Calculated properties

* the gas-phase abstraction Nb(CH3)3Cl2 + H → Nb(CH3)3Cl + HCl: PW6B95-D3(BJ)//ωB97X-D3(BJ) (remark: the same calculation in ωB97M-V missed its lab check on activation energies) activation enthalpy ΔH‡ at 298 K for the doublet pathway from isolated reactants 17.4 kJ mol⁻¹
* clean InP(110), reaction Si2H6(g) → SiH3* + SiH3* (dissociative adsorption; SiH3 goes to the In atom and SiH3 to the P atom) at two top atoms that surface each other across a trough (bare In and bare P), 1.47 nm² cell: r²SCAN+rVV10 (remark: its k-points omit Γ, so the gap may be too wide) calculated HOMO–LUMO gap of the thin slab before reaction (including surface states) 1.96 eV, calculated band gap Eg of the thin slab with surface states at the transition-state geometry 1.90 eV, calculated band gap of the thin slab with adsorbed products (surface states included) 1.83 eV
* gaseous SnCl2I2, name: dichlorodiiodotin: r²SCAN-D4//ωB97X-D3(BJ) (remark: not checked against measurements; probably a little low, as the bonds to iodine come out too short) E(neutral) − E(anion) with both at the neutral equilibrium geometry 1.70 eV, first VDE of the corresponding monoanion 3.39 eV
* cleavage of the GaF2–Cl bond in gas-phase GaF2Cl: B2GP-PLYP-D3(BJ)//ωB97X-D3(BJ) (remark: not checked against measurements) dissociation energy at 0 K 4.09 eV
* elementary step CH3N(C)CH2CNCH2* + O* → CH3N(C)CH2CNCH* + OH* on Ni(111): rev-vdW-DF2 dTS(C-H), breaking bond 1.42 Å, H–O distance in the transition state, forming bond 1.30 Å, imaginary frequency of the transition state (magnitude, rigid slab) 1558 cm^-1, net charge on the adsorbate at the saddle point (Bader partitioning) -1.49 e, ZPE(TS) − ZPE(reactant state) -0.17 eV
* Ru(cod)(CO)2 adsorbed on Ru(0001), cod: 1,5-cyclooctadiene: optB88-vdW//rev-vdW-DF2 (remark: the same calculation in rev-vdW-DF2 missed its lab check) formation energy w.r.t. Ru(s) + CH4(g) + H2O(g) + H2(g) 8.50 eV
* amorphous InGaZnO4, O atom (bonded to 1 In and 2 Ga; 3.00 Å from the defect) at an O vacancy holding one H (charge +1; as H on metal; the missing O was bonded to 1 Ga and 3 Zn; nearest metals Zn at 1.8 Å, Zn at 1.9 Å, Zn at 2.6 Å, Ga at 3.0 Å and In at 3.4 Å): HSE06 on r²SCAN geometries (remark: such values missed their lab check; a learned potential made the glass) ¹⁷O quadrupolar coupling constant C_Q 6.07 MHz
* H substituting for one Si atom in the top layer of the Co/Si-terminated CoSi(100) surface, H sits at the side of the vacancy, whose formation is included: RPBE on rescaled rev-vdW-DF2 geometries (remark: the same calculation in rev-vdW-DF2 missed its lab check on pure metals; run without spin, though it may be magnetic) ΔE_seg (this site minus the equivalent site at 4.4 Å depth) -0.43 eV
* aqueous-phase [Ru(C5H10NO2S)(H2O)3]2+, octahedral, doublet, ligand bound by 1 amine N, 1 carboxyl O and 1 thioether S; ligand, in any protonation state: L-methioninate: ωB97M-V/SMD//B3LYP-D4 with no outer waters Wiberg bond order of the Ru–O(carboxyl) bond 0.56, WBI(Ru–N_amine) 0.48, Wiberg bond order from Ru to the ligand's thioether S 0.63, WBI_min(Ru–OH2) 0.27, max Wiberg BO for Ru–aqua bonds 0.33
* B in place of Al at the 180° domain wall on (21-30) in wurtzite AlN, an IDB* with a kink every 2½ cells, whose step moves those kinks, at +4% biaxial strain across the polar axis, charge 0, one defect per 83 Å² of wall: LDA on r²SCAN+rVV10 geometries (remark: not checked against measurements) defect–domain-wall binding energy (positive = attractive) 0.083 eV, abs(ΔE) between the two domains 0.000 eV
* hydrogenated amorphous silicon carbonitride (SiCN:H) with 21% H (modelled as Si46N32C26H28), reaction Si-N + NH3 → Si-NH2 + H-N of one molecule with one Si-N bond, at one 1.73 Å bond picked as typical, with the attacked Si bonded to 1 H, 2 N and 1 C, and the leaving N to 3 Si at angles of 123° and 126° to the bond: rev-vdW-DF2 on r²SCAN+rVV10 geometries (remark: not checked against measurements; the glass is a bond-switching model; other bonds change too; this glass's gap and easiest reactions may be those of defects) pre-reactive complex energy relative to the separated reactants (free molecule and empty glass) 1.80 eV
* removal of one neutral CO fragment from the free CoI(CO)⁻ ion to leave CoI⁻: ωB97M-V//ωB97X-D3(BJ) (remark: not checked against measurements; unsure, as CCSD(T) disagrees; spin-contaminated; a ground state's spin is unsure) energy change on dissociation at 0 K 1.82 eV
* amorphous In-Ga-Zn oxide (In:Ga:Zn = 4:1:1), Ga atom (bonded to 4 O; 3.23 Å from the defect) at interstitial H (charge -1; as a hydroxyl; nearest metals In at 2.4 Å, Zn at 2.6 Å, In at 2.8 Å, In at 2.8 Å and In at 3.1 Å): HSE06 on r²SCAN geometries (remark: such values missed their lab check; a learned potential made the glass; metals trap two of the electrons, and in HSE06 such forms are almost never as stable as charge +1; includes a lasting rearrangement of the glass) quadrupole interaction constant C_Q of the ⁷¹Ga nucleus 18.8 MHz
* adsorbate reaction SiCH3* + H* ⟶ CH4* + Si* on the (111) surface of copper: rev-vdW-DF2 (remark: this method missed its lab check; only an estimate, as no saddle converged) activation energy relative to the separately adsorbed reactants 2.00 eV
* gas-phase reaction Hf(OMe)4 + HF → HfF(OMe)3 + MeOH: transition-state theory on ωB97M-V//PBE0-D3(BJ) (remark: not checked against measurements; the reactants first form a complex; the barrier from the reactants' complex may be much higher; at the collision or kT/h limit) log10 of the pseudo-first-order rate coefficient (s⁻¹) at 300 °C under 100 Pa of the co-reactant 6.9
* near-interface oxygen vacancy in a-SiO2/a-InGaZnO4, structural model 2, 1.3 Å into the amorphous InGaZnO4 from interface 2, total charge 0, reaction: the O vacancy + H2 → 2 H on its cations: r²SCAN (remark: one path at one site in one model; an end point may not be fully relaxed; more than one step, with one saddle converged; the path dips below its start; only H's modes are counted; not checked against measurements) ΔZPE of the forward barrier for H -0.127 eV, zero-point energy correction to the forward activation energy, with deuterium -0.090 eV, zero-point correction to the reverse barrier with hydrogen -0.061 eV, ΔZPE of the reverse barrier with deuterium -0.043 eV, ZPE correction to the reaction energy (H) -0.066 eV, zero-point energy contribution to ΔE of reaction, with deuterium -0.047 eV
* AlH(CH3)2Cl(a) → AlH(CH3)Cl(a) + CH3(a), RhAl(110), Al/Rh termination: harmonic transition-state theory on RPBE//rev-vdW-DF2 (remark: a bond is so stretched that an adsorbate may be little more than its pieces; only an estimate, as no saddle converged) lg(k_fwd/s⁻¹) at 200 °C 12.8, lg(k_fwd/s⁻¹) at 300 °C 12.8, lg(k_fwd/s⁻¹) at 400 °C 12.7
* gaseous Ag(PH3), name: (phosphine)silver: B2GP-PLYP-D3(BJ)//ωB97X-D3(BJ) (remark: not checked against measurements) ionisation energy (vertical) 5.88 eV, adiabatic ionisation potential (AIP) 5.80 eV, E(neutral) − E(anion) with both at the neutral equilibrium geometry 0.53 eV, adiabatic electron affinity (anion is a weakly bound complex of fragments) 1.09 eV, vertical photodetachment energy of the anion (loosely associated fragments) 1.26 eV
* interstitial B at the L1_2 Al3Sc Σ5 (310)[001] symmetric tilt grain boundary, 0.95 solute atoms per nm²: LAK + Landauer transport (remark: the same calculation in r2SCAN missed its lab check on pure metals' clean boundaries; may not be converged) excess specific resistance relative to the clean boundary 0.14 fΩ m², resistance-area product 1.95 fΩ m², mean electron reflectance 53.0 %, Landauer conductance per unit cross-sectional area 0.2713 ×10¹⁵ S/m²
* wet-etch step in which HF and H3O⁺ in water jointly break the Si-N bond of the SiBN cluster model Si(NH2)3-NHBH2, 3 further explicit waters, etchant at 1 mol/L, its parts already together, associative path: ωB97M-V/C-PCM//B3LYP-D4 (remark: this method missed its lab check; the change with temperature is unreliable; probably overstates the barrier, as another protonated group would leave first; ωB97M-V's Si-N barriers are far below those from measured etch rates) log10 of the Eyring rate constant per bond (s⁻¹) at 80 °C and 1 M preassociated etchant -6.5
* product complex of the gas-phase ligand exchange Cu(acac)2 + SiH2Cl2 → CuH(acac) + SiHCl2OC(CH3)(CHC(CH3)(O)), doublet; acac: acetylacetonate: PBE0-D3(BJ)//ωB97X-D3(BJ) (remark: not checked against measurements) ΔH(298 K) relative to separated reactants -3.5 kJ mol⁻¹
* second transition state in the aqueous cleavage of the Al-N bond of Al(OH)2(H2O)-NHAl(OH)2(H2O) (a cluster model of AlN) by HF2⁻ with NH4⁺, 3 further explicit waters, etchant at 1 mol/L, its parts already together, a path on which the metal first binds the new group; at this point: Al-F forms: ωB97M-V/SMD//B3LYP-D4 Wiberg index of the scissile Al–N bond to the leaving group 0.42, partial charge on the central Al from IAO population analysis 1.49 e, q_IAO(leaving N) -1.04 e, Al-F Wiberg bond order (forming bond) 0.11
* 4H-silicon carbide (P63mc), substitutional Ag impurity at the Si site, on the 2b site with 4 C neighbours at a mean 1.89 Å, with the pure elements as reservoirs: HSE (remark: not checked against measurements) defect formation energy with EF halfway between the VBM and CBM 7.11 eV, energetically most favorable charge state, Fermi level halfway between VBM and CBM -1 e, E_f(q = +1, EF = E_VBM) 6.88 eV, E_f(q = 0, EF = E_VBM) 7.21 eV, E_f(q = -1, EF = E_VBM) 8.67 eV, E_f(q = -2, EF = E_VBM) 10.74 eV
* the reaction H2O* + Cl* → HCl* + OH* on Al/Ni-terminated NiAl(110): rev-vdW-DF2 (remark: not checked against measurements) surface reaction energy ΔE, each adsorbate in its own cell 0.63 eV
* cubic aluminum phosphide, substitutional N impurity at the P site, neutral, 1e20 defects/cm³: HSE06 (partly with r²SCAN force constants) + T-matrix and Boltzmann transport (remark: the same calculation in r2SCAN missed its lab check) average mass-only phonon-defect scattering rate at 1 THz 0.013 ns⁻¹, average mass-only phonon-defect scattering rate at 1.5 THz 0.068 ns⁻¹, average mass-only phonon-defect scattering rate at 2 THz 0.23 ns⁻¹, average mass-only phonon-defect scattering rate at 3 THz 1.5 ns⁻¹, average mass-only phonon-defect scattering rate at 4 THz 7.2 ns⁻¹, average mass-only phonon-defect scattering rate at 6 THz 20 ns⁻¹
* [Mn(C2H2N3)(H2O)5]+ in aqueous media, octahedral, sextet, ligand bound by 1 ring N; ligand, in any protonation state: 1,2,4-triazole: ωB97M-V/SMD//B3LYP-D4 with no outer waters IAO-derived charge on the manganese atom 1.45 e, intrinsic atomic orbital charge on the 1,2,4-triazole ligand -0.76 e, average intrinsic atomic orbital (IAO) charge per coordinated water molecule 0.06 e, charge of the most positive hydrogen atom in the intrinsic atomic orbital basis 0.434 e, electron spin population at the manganese centre 4.80
* the aqueous cleavage of the Ga-As bond of Ga(OH)2(H2O)-AsH2 (a cluster model of GaAs) by acid hydrolysis with H3O⁺, 3 further explicit waters, etchant at 1 mol/L, hydrolysis: ωB97M-V/SMD//B3LYP-D4 (remark: this method missed its lab check; includes the metal's uptake of water; the metal may hold too few waters) reactant-complex free energy at 25 °C, referenced to the free reactants -10.9 kJ mol⁻¹, relative Gibbs free energy of transition state 1 (H transfer, 25 °C, separated reactants = 0) 62.3 kJ mol⁻¹, relative Gibbs free energy of the intermediate at 25 °C (bond not yet cleaved, nothing new on the metal centre apart from water, separated reactants = 0) 14.0 kJ mol⁻¹, ΔG(separated reactants → product complex) at 25 °C 3.8 kJ mol⁻¹
* 4H-SiC (space group P6₃mc) in which Ga replaces 2.08% of the Si atoms (1.0×10²¹ cm⁻³), periodic array of neutral dopants, site beside 4 C (hexagonal), at the undoped r2SCAN lattice, site symmetry 3m, no spin-orbit coupling: TASK on r²SCAN geometries (remark: not checked against measurements; another form is close in energy, and other methods may prefer it) VBM shift upon doping, with host-core alignment 0.093 eV, valence-band-edge spectral weight after doping 92 %, percentage contribution of gallium to the valence band maximum (VBM) 2.7 %, CBM energy of the doped crystal relative to the pristine CBM, after alignment at the host cores 0.081 eV, retained spectral weight at the conduction band minimum (CBM) 99 %, fraction of the conduction band edge state on gallium 0.8 %
* gaseous Zn(OAc), name: (acetato)zinc: ωB97M-V//ωB97X-D3(BJ) proportion of Zn 4s character in the vertically ionised molecular orbital 68 %, proportion of O 2p character in the vertically ionised molecular orbital 18 %, proportion of the orbital vacated on vertical ionisation lying outside the occupied shells of the free atoms 11 %, RMS radius of the orbital vacated by vertical ionization 1.8 Å
* h-boron nitride, missing N atom, at the measured lattice, charge 0, spin 1/2, about Cs symmetry, nucleus: B with 2 N at 1.44 Å, with the most spin: HSE (remark: in a test radical the isotropic part was over 25% off the all-electron value) ¹¹B isotropic HFCC 271 MHz, axial part b of the boron-11 hyperfine tensor (where A∥ = a + 2b) 20.2 MHz
* saddle-point configuration for an inward N hop at the (Ni,Si)-terminated NiSi(111) surface, axes b < a < c, the most weakly bound atom of an adsorbed layer of 5.2 N atoms/nm² (4 per cell), with the others left on the surface, between its most stable site up to 2.15 Å deep and that 2.15 to 4.3 Å deep: rev-vdW-DF2 (remark: the layer reconstructs the surface, and other reconstructions may be lower) frozen-host vibration frequency of the nitrogen atom for the softer of its two modes transverse to the path 486 cm^-1, higher frequency of the two N modes orthogonal to the reaction coordinate in a rigid host 724 cm^-1
* chlorine adatom on chlorine-precovered molybdenum (321) (9.0 × 10¹⁴ preadsorbed atoms/cm²), 1.11 nm² cell: rev-vdW-DF2 (remark: the layer rearranges into a higher form than its reference, and a lower one may exist) Bader charge on the adsorbate (net) -0.51 e, Δφ on adsorption 0.09 eV, highest adsorbate normal-mode frequency (harmonic approximation) 277 cm^-1